DFT results

Cs2KCuF6 in Fm-3m, -1.6% biaxial strain in the (111) plane by HSE12 (remark: without LO-TO splitting) -> highest-frequency Γ mode without LO–TO splitting 514 cm-1
Co2Ni2Ru in R-3m by LDA (remark: doubtful: it includes the strain energy of another functional's geometry) -> E_form 0.1 eV/atom
HgMg2S4Zn in P3m1 by LMBJ -> effective mass of electrons 0.32 m_e
YSc2GaC in P4/mmm by HSE -> theoretical energy band gap 0.0 eV